Computed values

According to DFT-r2SCAN, intermetallic Eu₃Pb (space group No. 221) has a formation energy of -0.48 eV/atom.

At the DFT-PBE level, NbMoB3 (space group Cmcm) shows a formation energy of -0.65 eV/atom.